The neutral Sn vacancy (VSn) (site 1 of 2) in La$_9$Co$_2$Sn$_3$ [P$\bar{3}$m1] (28-site supercell, all Δμ = 0 relative to the elemental phases) was studied in r2SCAN, where its E$_f$ equals 3.91 eV.

The neutral Nb self-interstitial (Nb$_{i}$) in Hf$_2$Zr$_2$NbS$_{10}$ [P$\bar{3}$m1] (45-site supercell, all Δμ = 0 relative to the elemental phases) was studied in rVV10, where its E$_f$ equals 0.32 eV.

Within MS-PBEl, the neutral Si vacancy (VSi) (site 9 of 11) in ordered Ge$_{1.5}$Si$_{5.5}$C [P1] (32-site supercell, all Δμ = 0 relative to the elemental phases) (remark: doubtful: it includes the strain energy of another functional's geometry) is found to have an E$_f$ of 1.68 eV.

The neutral Te vacancy (VTe) (8-fold site) in Y$_7$Au$_2$Te$_2$ [Imm2] (33-site supercell, all Δμ = 0 relative to the elemental phases) was studied in HSE06 (remark: doubtful: it includes the strain energy of another functional's geometry), where its E$_f$ equals 4.45 eV.

Neutral O at an interstitial site (O$_{i}$) in sudovikovite (PtSe$_2$) (27-atom supercell, Se-rich conditions) was studied in vdW-DF-C09 (remark: doubtful: it includes the strain energy of another functional's geometry), where its E$_f$ equals 0.07 eV.

Within PET-OMAD-S (machine-learned potential), a neutral Cu-on-Ir antisite (site 2 of 3) in La4Ir3Cu [Pmm2] (32-atom cell, from the pure elements) (remark: doubtful: it relaxed to a cell whose proportions differ from the given one's by over 8%) is found to have an E$_f$ of 0.20 eV.

Within PBEsol, the neutral Y vacancy (VY) (next to 1 As, 2 P and 3 Se) in Y$_4$AsPSe$_2$ [P2/m] (32-site supercell, all Δμ = 0 relative to the elemental phases) is found to have an E$_f$ of 3.21 eV.

Within r2SCAN, a neutral Pt-on-Ni antisite (next to 5 Ni, 5 Pd and 1 Pt) in PtPdNi3 [C2/m] (30-atom cell, from the pure elements) is found to have an E$_f$ of -0.22 eV.

Within PBEsol, the neutral Y vacancy (VY) (6-fold site) in Y$_7$CoI$_{12}$ [R$\bar{3}$] (40-site supercell, all Δμ = 0 relative to the elemental phases) is found to have an E$_f$ of 1.39 eV.

Within SevenNet-0 (machine-learned potential), a neutral Se vacancy (next to 3 Co and 1 Cu) in CuFeCo4Se8 [I-4m2] (28-atom cell, from the pure elements) (remark: not the ground state) is found to have an E$_f$ of 1.62 eV.

The neutral Ge vacancy (VGe) (next to 1 C) in Ge$_2$Si$_2$C [Cm] (50-site supercell, all Δμ = 0 relative to the elemental phases) was studied in AM05 (remark: doubtful: it includes the strain energy of another functional's geometry), where its E$_f$ equals 1.96 eV.

Neutral B at an interstitial site (B$_{i}$) in SrNi$_3$Si$_2$ [P6$_3$/mmc] (36-site supercell, all Δμ = 0 relative to the elemental phases) was studied in HSE06 (remark: doubtful: it includes the strain energy of another functional's geometry), where its E$_f$ equals 1.70 eV.

The neutral Bi vacancy (VBi) in Sc$_2$Zr$_2$BiAs [I4mm] (30-site supercell, all Δμ = 0 relative to the elemental phases) was studied in PBEsol, where its E$_f$ equals 3.53 eV.

Neutral Cu at an interstitial site (Cu$_{i}$) in ordered Sn$_{0.0625}$Ge$_{0.875}$Si$_{0.0625}$ [R3m] (48-site supercell, all Δμ = 0 relative to the elemental phases) was studied in r2SCAN+rVV10 (remark: doubtful: it includes the strain energy of another functional's geometry), where its E$_f$ equals 1.86 eV.

The neutral In vacancy (VIn) in Mg$_4$In$_2$N [I4$_1$/amd] (28-site supercell, all Δμ = 0 relative to the elemental phases) was studied in TPSS (remark: doubtful: it includes the strain energy of another functional's geometry), where its E$_f$ equals 1.32 eV.

A neutral Fr vacancy (next to 1 Au and 5 Cl) in Fr4AuCl3 [Cmmm] (32-atom cell, from the pure elements) was studied in HSE06 (remark: doubtful: it includes the strain energy of another functional's geometry), where its E$_f$ equals 3.98 eV.

Within PBEsol, the neutral Ge vacancy (VGe) in Sr$_3$AuIn$_3$Ge$_2$ [P31m] (27-site supercell, all Δμ = 0 relative to the elemental phases) is found to have an E$_f$ of 1.16 eV.

A neutral Ge-on-Sn antisite defect (GeSn) (site 1 of 2) in SnGe$_5$ [P3m1] (48-atom supercell, Sn-rich conditions) was studied in SCAN+rVV10 (remark: doubtful: it includes the strain energy of another functional's geometry), where its E$_f$ equals -0.22 eV.

The neutral Ag self-interstitial (Ag$_{i}$) in CaAu$_4$Ag$_2$ [I4/mmm] (28-site supercell, all Δμ = 0 relative to the elemental phases) was studied in r2SCAN+D3(BJ), where its E$_f$ equals 2.41 eV.

The neutral Sr self-interstitial (Sr$_{i}$) in Cs$_2$SrCdCl$_6$ [Fm$\bar{3}$m] (30-site supercell, all Δμ = 0 relative to the elemental phases) was studied in mBEEF (remark: doubtful: it includes the strain energy of another functional's geometry), where its E$_f$ equals 2.64 eV.

The neutral In vacancy (VIn) (site 2 of 2) in In$_2$BiSbTe$_4$ [P2/m] (32-site supercell, all Δμ = 0 relative to the elemental phases) was studied in HSE06 (remark: doubtful: it includes the strain energy of another functional's geometry), where its E$_f$ equals 0.25 eV.

The neutral Si vacancy (VSi) in Ta$_2$Si [Pnma] (24-atom supercell, Si-rich conditions) was studied in HSE06 (remark: doubtful: it includes the strain energy of another functional's geometry), where its E$_f$ equals 3.83 eV.

Neutral H at an interstitial site (H$_{i}$) in Cd$_3$InAlO$_6$ [R3m] (33-site supercell, all Δμ = 0 relative to the elemental phases) was studied in LDA (remark: doubtful: it includes the strain energy of another functional's geometry), where its E$_f$ equals -0.55 eV.

A neutral Na vacancy (site 2 of 2) in Na2LaTlI6 [R3] (30-atom cell, from the pure elements) was studied in r2SCAN, where its E$_f$ equals 3.63 eV.